Calculated properties

rhombohedral InGaO<sub>3</sub> (space group R-3, no. 148), -0.8% axial strain in the [1-100] direction | DFT-PBE (remark: doubtful) | harmonic average of the effective mass of holes over crystal directions 1.693 mₑ | longitudinal stress in uniaxial tension (+) or compression (−) -1.646 GPa
Sn3Si3N8 (space group Pm), +2.4% biaxial strain in the (010) plane | revTPSS | theoretical minimum vertical band gap 1.171 eV